Ni3PdPtFe5 (010) (Amm2), 5.4 Å film / hybrid DFT (HSE06) / net magnetic moment 1.98 μB/atom